Calculated properties

Calculations on Mn on an Al site at the Σ7 (321)[-111] symmetric tilt grain boundary of CsCl-structured RuAl (area per solute atom of 1.00 nm²) with RPBE (remark: not checked against measurements) yield a min E_seg vs. substitutional solute in bulk RuAl (E_seg < 0: segregation favored) of -0.01 eV.